DFT results

Crystal & Space group & Case & Method & Remark & Result & experiment \\
\hline
As1 Cd1 I1 Zn1(11$\bar{2}$0) slab & #160 & t$_{film}$ = 6.6 Å & PET-MAD-S 1.6 (machine-learned potential) & - & surface energy σ 0.3 J/m^2 & - \\
ScTlS2 & P63/mmc & - & LDA & - & theoretical smallest valence-to-conduction band gap at the same k-point 1.534 eV & - \\
Zn2SSe & R3m & (11-20) surface, 7.9 Å film & revPBE+D3(BJ) & - & ionisation energy 5.8 eV & - \\
YSc5N6 & C2/m & (100) surface, 6.9 Å film & r2SCAN & - & ionisation energy 3.9 eV & - \\
Al1 C2 Cu1 Mn6 & #123 & - & r2SCAN & - & electronic DOS in a window of about ±0.4 eV centered on the Fermi energy 0.571 states/eV per atom; degree of spin polarisation around E$_F$ -24.40 %; highest spin magnetic moment among all atomic sites 2.723 μB & - \\
Ti1 W4(100) slab & #12 & t$_{film}$ = 6.4 Å & PET-OMat-S (machine-learned potential) & - & surface energy σ 3.4 J/m^2 & - \\
triclinic CuV$_2$O$_6$(100) slab & - & t$_{film}$ = 13.3 Å & LDA & - & surface energy σ 0.7 J/m^2 & - \\
zincblende AlP(110) slab & - & t$_{film}$ = 15.5 Å & r2SCAN & - & ionisation energy 6.0 eV & - \\
ordered Cd$_{0.5}$Zn$_{0.5}$S$_{0.5}$Se$_{0.5}$(11$\bar{2}$0) slab & #156 & t$_{film}$ = 8.1 Å & LAK & - & ionisation energy 6.3 eV & - \\
ordered Hf$_{0.5}$Ti$_{0.5}$O$_2$ & #26 & hafnium-site niobium, site fraction 1/4 & HSE06 & doubtful: the run may have ended in a false, metastable or unconverged electronic or spin state & theoretical maximum gap around the Fermi energy 4.310 eV; theoretical energy of the lowest unoccupied state relative to the highest occupied state 0.000 eV; M$_{tot}$ per cell 0.000 μB; highest spin magnetic moment among all atomic sites 0.000 μB & Hf0.5Ti0.5O2 (orthorhombic, Pbcn): optical gap = 3.42 eV (film, as deposited, indirect allowed transition, XPS Hf:Ti 0.48:0.52, optical absorption) \\
Ge3Si3N8 & P-6 & - & PET-OMat-S+D3(BJ) (machine-learned potential) & - & bulk modulus B 202 GPa & - \\
Nb1 S4 Sb1 & #156 & - & PBE+D3(BJ) & - & electronic DOS in a window of about ±0.4 eV centered on the Fermi energy 0.531 states/eV per atom & - \\